Calculated properties

Crystal	Symmetry	Method	Result
C₁₀H₂₄N₂O₄	C2/m	r²SCAN+rVV10	electron effective mass along b 3.9 mₑ; me* (2° from a*) 9.3 mₑ; electron effective mass along a direction 2° from [001] 12 mₑ
Hf₂AgZn₁₆	R3m	r2SCAN	L* value 79; CIE a* 1; yellowness (b*) 0.00; C*ab 1